Simulation summary

bilayer LiInI4O12; r2SCAN+rVV10 (remark: this method failed a lab check: normal stiffness); normal stiffness Kn: 121.8 GPa/nm
two-layer BaSbSe2F slab; r2SCAN+rVV10 (remark: this method failed a lab check: normal stiffness); normal stiffness Kn: 37.9 GPa/nm
two-layer GaGeSe slab; r2SCAN+rVV10; normal stiffness Kn: 41.9 GPa/nm; tangential interface stiffness (Kt): 12.3 GPa/nm; gap between the layers' outermost nuclei: 3.263 Å
bilayer Bi2Te2Se; r2SCAN+rVV10; normal stiffness Kn: 34.0 GPa/nm; tangential interface stiffness (Kt): 15.4 GPa/nm; gap between the layers' outermost nuclei: 3.102 Å
two-layer ZrNBr slab; r2SCAN+rVV10 (remark: this method failed a lab check: normal stiffness); normal stiffness Kn: 50.0 GPa/nm
two-layer MnPS3 slab; r2SCAN+rVV10; normal stiffness Kn: 52.6 GPa/nm; tangential interface stiffness (Kt): 11.8 GPa/nm; gap between the layers' outermost nuclei: 3.264 Å
bilayer Ta2Pd3Te5; r2SCAN+rVV10; normal stiffness Kn: 55.1 GPa/nm; tangential interface stiffness (Kt): 18.3 GPa/nm; gap between the layers' outermost nuclei: 2.918 Å
two-layer TaIrTe4 slab; r2SCAN+rVV10; normal stiffness Kn: 54.6 GPa/nm; tangential interface stiffness (Kt): 19.8 GPa/nm; gap between the layers' outermost nuclei: 2.782 Å